Crystal  Symmetry  Functional  Result
Ag2Cr2VS6  C2/m, no. 12  r2SCAN  average QTAIM atomic volume of Ag 25.3 Å3; average QTAIM atomic volume of Cr 9.4 Å3; average QTAIM atomic volume of V 9.1 Å3; average QTAIM atomic volume of S 23.7 Å3
MgPdF6  R-3, no. 148  r2SCAN  average QTAIM atomic volume of Mg 4.5 Å3; average QTAIM atomic volume of Pd 10.2 Å3; average QTAIM atomic volume of F 13.5 Å3
9R-BaMnO3  R-3m  r2SCAN+U  average QTAIM atomic volume of Ba 21.6 Å3; average QTAIM atomic volume of Mn 6.6 Å3; average QTAIM atomic volume of O 12.2 Å3
Ni4Sb3Se5  R3, no. 146  r2SCAN  average QTAIM atomic volume of Ni 12.2 Å3; average QTAIM atomic volume of Sb 21.6 Å3; average QTAIM atomic volume of Se 21.6 Å3